DFT results

Crystal; Space group; Method; Small-sphere absorption in water over the 400–700 nm range [μm²/μm³]; Small-sphere absorption in water over the 700–1350 nm range [μm²/μm³]
triclinic WMo₂; P1̄; DFT-r2SCAN; 9.2; 4.9
hexagonal SrLaAl; P6₃/mmc; DFT-r2SCAN; 22; 4.6
Sc6CuP2; P-62m; DFT-r2SCAN; 19; 5.8
monoclinic SrCaPd; P2₁/c; DFT-r2SCAN; 40; 7.2
tetragonal Sr₂LaPd₂; P4/mbm; DFT-r2SCAN; 22; 6.6
tetragonal V₅Mo₄Ni; P4/mmm; DFT-r2SCAN; 10; 3.5
La4P2SeBr; P2/m; r2SCAN+rVV10; 12; 26
monoclinic Cu₂AlS₃; Cc; DFT-r2SCAN; 3.2; 24
tetragonal GaSnGe₂; I4̄2d; DFT-r2SCAN; 12; 14
orthorhombic SrPd₅Sb₂; Immm; DFT-r2SCAN; 25; 7.1
Ca3Ag3Ga8; Immm; DFT-r2SCAN; 12; 4.1
orthorhombic Ni₂Pt₂Cu; Immm; DFT-r2SCAN; 14; 3.1
Sr3Au2Ga9; Immm; DFT-r2SCAN; 13; 4.1
tetragonal LiRaPo₂; P4/nmm; r2SCAN+rVV10; 7.6; 25
orthorhombic VW₃B₄; Pmm2; DFT-r2SCAN; 15; 4.4
tetragonal MgPd₂In₂; P4/mbm; DFT-r2SCAN; 14; 4.6
cubic Nb₆Zn₆N; Fd3̄m; DFT-r2SCAN; 11; 3.8
orthorhombic Sr₂Pd₄Sn₃; Cmce; DFT-r2SCAN; 29; 5.3
Sc2CuZn; Fm-3m; DFT-r2SCAN; 20; 11
tetragonal Hf₂CuAl; P4/mmm; DFT-r2SCAN; 17; 4.7
Ca3La5Se8; R-3m; r2SCAN+rVV10; 15; 29
tetragonal Eu₂Cu₆P₅; I4/mmm; DFT-r2SCAN; 12; 8.3
rhombohedral MgHfSn₂; R3̄m; DFT-r2SCAN; 7.7; 3.7
orthorhombic CuAuZn₂; Pmmn; DFT-r2SCAN; 24; 1.3